When CsAgMgTe2 (space group I-4m2, tetragonal) (on the lattice of CsAgCdTe2) is calculated with MS2, the calculated band gap is 2.00 eV.